DFT results

extra Ru atom in organosilicate glass (SiCOH) with CH₂ as a quarter of its bridges, charge +3, Fermi level at mid-gap, mean over cells' lowest sites by r2SCAN (remark: not checked against measurements; the glass is a bond-switching model; an electronic state is unsure) → solution energy (against bulk Ru) 11.70 eV, solution energy (against a free Ru atom) 5.43 eV
amorphous SiC:H dielectric whose H atomic fraction is 42% (represented by Si₄₀C₄₄H₆₀), one NO molecule, at one cell's lowest site, centred 2.91 Å from the nearest atom of the undisturbed glass, closest contact O to H 2.60 Å by r2SCAN+rVV10 (remark: not checked against measurements; the glass is a bond-switching model; the search can miss sites where the gas takes an electron or reacts) → solution energy (from the free gas, negative if bound) -0.37 eV, zero-point correction to the solution energy 0.02 eV